Computed values

Zr-Pd-Ni-Al compound Zr3Pd2NiAl3 (space group P-62m) | MACE-MPA-0 (machine-learned potential) (remark: doubtful: it relaxed to a cell whose proportions differ from the given one's by over 8%) | bulk elastic modulus: 125 GPa
Ti3AlP (titanium aluminum phosphide) (space group Cmcm) | r2SCAN | bulk elastic modulus: 120 GPa